| formula | symmetry | system | functional | remark | result |
|---|---|---|---|---|---|
| LiS | No. 194 | - | HSE | doubtful: it includes the strain energy of another functional's geometry | formation energy -1.0 eV per atom |
| F6GaNiTl | No. 149 | - | SCAN+rVV10 | - | formation energy -2.5 eV per atom |
| CrN4NbTi2 | No. 160 | - | PBEsol+DMFT | - | largest lasting moment of a d shell in the paramagnet 2.423 μB; largest instantaneous moment of a d shell 2.765 μB |
| Li2SnF6 | P321 | +2% biaxial strain in the (10-10) plane, other dimensions held | r²SCAN | - | mean distance to the nearest neighbour 1.971 Å; shortest distance from Sn to its first shell of neighbours 1.972 Å; longest distance from Sn to its first shell of neighbours 1.982 Å |
| CrNi4Te6Zr | No. 6 | using the ZrTiNi4Te6 cell parameters | HSE | doubtful | calculated band gap 0.0 eV |
| MgPd2Zr | No. 225 | - | PET-MAD-S 1.6 (machine-learned potential) | - | formation energy -0.7 eV per atom |
| Sr2GaP2O8F2 | P21/c | +1.5% biaxial strain in the (001) plane, other dimensions held | r2SCAN+D3(BJ)-ATM | - | energy relative to the unstrained cell 3.553 meV/atom; mean in-plane stress, positive in tension 2.863 GPa |
| GaS2SbSe | No. 36 | - | PBEsol+D3(BJ) | - | hole mass (harmonic mean over directions) 0.964 m_e |
| BaCrSe3 | No. 221 | - | PET-OMat-S (machine-learned potential) | not the ground state; without LO-TO splitting | highest zone-center phonon frequency 162 cm⁻¹ |
| Cl6InTl | No. 5 | - | HSE06+BSE | - | binding energy of the lowest direct exciton 1.367 eV; energy of the lowest bright exciton 2.705 eV |
| MnNi4Y | No. 216 | - | PET-OMat-S (machine-learned potential) | - | formation energy -0.3 eV per atom |
| ClOYb | No. 166 | uniaxial strain ε = -2% along [11-20] | rev-vdW-DF2 | 4f levels left out | hole mass (harmonic mean over directions) 1.801 m_e; energy relative to the unstrained cell 2.966 meV/atom; uniaxial stress, positive in tension -2.521 GPa |
| AsSc4Te4 | No. 12 | - | r²SCAN | - | volume 27 Å³ per atom |
| BrH3Yb2 | No. 164 | - | revPBE0 | 4f levels left out | calculated smallest direct gap 3.774 eV |
| Ni2AgCu5 | C2/m | +1% biaxial strain in the (010) plane | r²SCAN | doubtful | volume 12 Å³ per atom |
| AsAuCa | No. 187 | - | PBEsol+D3(BJ) | - | formation energy -0.9 eV per atom |
| HfPtTe4 | No. 12 | - | HSE06+D3(BJ) | - | calculated band gap 0.0 eV |
| ordered Cs2RbSb0.5P0.5 | No. 187 | using the Cs4K2SbP cell parameters | PET-MAD-S 1.6 (machine-learned potential) | - | elastic constant C44 5.73 GPa; Poisson's ratio (Hill average) 0.311; longitudinal speed of sound in a polycrystal 2.322 km/s; transverse speed of sound in a polycrystal 1.216 km/s; elastic Debye temperature 112.5 K |
| HfSe4Ta2 | No. 12 | - | PET-OMat-S (machine-learned potential) | - | shear modulus (Hill average) 51.73 GPa; Young's modulus (Hill average) 131.3 GPa; Poisson's ratio (Hill average) 0.270; longitudinal speed of sound in a polycrystal 4.082 km/s; transverse speed of sound in a polycrystal 2.292 km/s; elastic Debye temperature 276.9 K |
| RuMn | P4/mmm | - | rMS-RPBEl | - | volume 13 Å³ per atom |
| ordered MgSe0.125Te0.875 | No. 25 | - | GGA-PBEsol | - | calculated smallest direct gap 2.132 eV |
| Cr2KO8RbSr | No. 160 | - | r²SCAN | - | calculated smallest direct gap 3.333 eV |
| Sn8GePb7 | P-4 | - | WC | - | density of states within about 0.4 eV of the Fermi level 0.199 states/eV per atom |
| MgNiO6Sn2 | No. 146 | - | PBEsol+DMFT | - | calculated band gap 3.6 eV |
| Ge2W | No. 139 | +3.6% equibiaxial strain in (001), other strain components zero | r²SCAN | - | calculated band gap 0.0 eV |
| Co4CrGa3 | No. 123 | - | PET-OMat-S (machine-learned potential) | - | formation energy -0.2 eV per atom |
| C4H20B4Cl2N2O6 | No. 2 | - | HSE06+D3 | - | calculated band gap 5.4 eV |
| Rh4RuSi5 | No. 65 | - | GGA-PBEsol | - | density of states within about 0.2 eV of the Fermi level 0.603 states/eV per atom |
| CoIr3Ru2 | No. 38 | +2% strain along [100], no Poisson relaxation | SevenNet-0 (machine-learned potential) | - | energy relative to the unstrained cell 7.312 meV/atom; uniaxial stress, positive in tension 8.142 GPa |
| zinc blende HgO | - | - | RPA@r2SCAN | doubtful: it includes the strain energy of another functional's geometry | energy relative to the rocksalt structure 27.88 meV/atom |
| ordered NiBr0.5Cl1.5 | No. 2 | P-1 atomic arrangement with 50% mixed pairs | B3LYP | - | calculated band gap 2.6 eV |
| C5H5FIN | No. 11 | - | r2SCAN+D4 | - | formation energy -0.3 eV per atom |